[DFT-PBE] ZrTe3 (space group P2_1/m, no. 11): enthalpy of formation = -0.71 eV atom⁻¹
[DFT (r2SCAN)] Be3B11C2 (space group Cm): enthalpy of formation = -0.10 eV atom⁻¹
[DFT (r2SCAN)] Na2Cu5S5 (space group P3m1, no. 156): enthalpy of formation = -0.55 eV atom⁻¹
[DFT (r2SCAN)] Fe8N7 (space group P-42m, no. 111): enthalpy of formation = -0.03 eV atom⁻¹